EAM (force field) predicts that Ta4Mo5 in I4/mmm has a C44 of 102.8 GPa, a ν (Hill average) of 0.322, an aggregate compressional wave velocity VP of 5.157 km s⁻¹, a S-wave velocity of the polycrystalline material of 2.640 km s⁻¹ and a Debye characteristic temperature from elastic data of 345.7 K.